Q: What does r2SCAN give for Fe on Ga's site near the interface of amorphous SiO₂ on amorphous InGaZnO₄ (model 2) (4.1 Å into the a-InGaZnO₄ from interface 1) (remark: one site in one model; the glass itself may hold the carrier; the same calculation in HSE06 missed its lab check)?
A: The transition level above valence band of amorphous InGaZnO4 (+1/0) is 0.54 eV.